DFT results

NdLaTe6, neutral Nd vacancy in a sheet, 32-atom cell
functional: PBEsol
height between the outermost atoms: 9.213 Å
mean outward shift of the defect site's first shell of neighbours: -0.042 Å
largest shift of a host atom: 0.154 Å

Ga2TeSe, neutral Ga-on-Se antisite in a sheet, 36-atom cell
functional: PBE
height between the outermost atoms: 4.978 Å
mean outward shift of the defect site's first shell of neighbours: 0.114 Å
largest shift of a host atom: 0.164 Å

Nb2CS2, P substituting for S in a sheet, 7.14% P
functional: r²SCAN
height between the outermost atoms: 5.704 Å
mean distance from the doped site to its 3 nearest neighbours: 2.524 Å
change in area per atom: -0.330 %

GaS, neutral S-on-Ga antisite in a sheet, 36-atom cell
functional: PBE
height between the outermost atoms: 5.311 Å
mean outward shift of the defect site's first shell of neighbours: 0.157 Å
largest shift of a host atom: 0.608 Å

Sr2NF, (11-20) surface slab, around 8 Å thick, {110} surface in the parent cubic setting, substitutional H on the outermost F sites
functional: PBE
height between the outermost atoms: 5.615 Å
distance from a replaced site to the nearest atom of the rest of the film: 2.498 Å

lanthanum hydride LaH2, (111) surface slab, about 10 Å thick, with bromine in place of the outermost hydrogen
functional: PBEsol
height between the outermost atoms: 10.20 Å
distance from a replaced site to the nearest atom of the rest of the film: 3.002 Å

SnBiSbTe4, neutral Bi_Sb defect in a sheet, supercell of 28 atoms
functional: PBE
height between the outermost atoms: 11.26 Å
mean outward shift of the defect site's first shell of neighbours: 0.056 Å
largest shift of a host atom: 0.088 Å

tungsten molybdenum sulfide WMo2S6, neutral Mo_W defect in a sheet, supercell of 36 atoms
functional: PBEsol
height between the outermost atoms: 3.121 Å
mean outward shift of the defect site's first shell of neighbours: -0.001 Å
largest shift of a host atom: 0.005 Å